First-principles data

crystal; space group; system; functional; remark; Fermi surface area (both spin channels included) [Å⁻²]; Fermi velocity averaged over the Fermi surface [×10⁵ m/s]; N(EF) [states/(eV atom)]
Pt2Mo-type VNi2; Immm; -; TASK; not checked against measurements; 45.3; 4.30; 0.797
MgAg₂Zn; Fm3̄m; -; TASK; not checked against measurements; 34.3; 15.2; 0.235
Ni₅Al₃; Cmmm; with lattice parameters ordered a < b; RPBE; not checked against measurements; 23.6; 3.92; 0.547
LuNiC₂; Amm2; -; DFT (PBEsol); "not checked against measurements; the lattice has imaginary phonons at 295 K in one or more functionals"; 14.9; 4.57; 0.248
beta-MgPd3; Pm-3m; -; RPBE; not checked against measurements; 36.0; 5.62; 1.05
Sm-type lithium metal; -; -; hybrid DFT (HSE06); not checked against measurements; 31.1; 9.92; 0.433
C15 ZrMo₂; -; -; r²SCAN with spin–orbit coupling; not checked against measurements; 25.4; 6.33; 0.503
magnesium; I4/mmm; -; TASK; "not checked against measurements; the lattice has imaginary phonons at 295 K in one or more functionals"; 31.9; 12.9; 0.368
Sc₂RuIn; P4/mmm; -; LAK; not checked against measurements; 16.4; 7.10; 0.291
Au2InGa2; P63/mmc; -; LAK; not checked against measurements; 24.4; 11.1; 0.304
Ni₂Ga₃; P3̄m1; -; hybrid DFT (HSE06); not checked against measurements; 24.2; 10.3; 0.220
B19 WIr; -; -; DFT (PBEsol); not checked against measurements; 41.2; 6.76; 0.610